Simulation summary

crystal & symmetry & method & surface energy [J/m²] \\
\hline
HfSi$_{2}$P$_{4}$(0001) surface & R3m, No. 160 & DFT (r2SCAN) & 0.04 \\
ordered Mg$_{0.75}$Zn$_{0.25}$O(100) surface & Pm$\bar{3}$m, No. 221 & DFT (r2SCAN) & 1.02 \\
Pd$_{2}$Cu$_{3}$Hg$_{2}$(001) surface & I4mm, No. 107 & DFT (r2SCAN) & 0.98 \\
HfTiSi$_{3}$Se(010) surface & Cmcm, No. 63 & DFT (r2SCAN) & 0.09 \\
CuPd(HCO$_{3}$)(NO$_{3}$)$_{3}$(001) surface & P$\bar{1}$, No. 2 & r²SCAN+U+rVV10 & 0.17 \\
Pb$_{2}$MgZn$_{7}$Sn$_{2}$O$_{8}$(001) surface & P1, No. 1 & r²SCAN+rVV10 & 0.37 \\
CuZn$_{2}$GaTe$_{4}$(101) surface & I$\bar{4}$2m, No. 121 & r²SCAN+rVV10 & 0.58 \\
ilmenite-type ZnSnO$_{3}$(0001) surface & R$\bar{3}$, No. 148 & DFT (r2SCAN) & 0.55 \\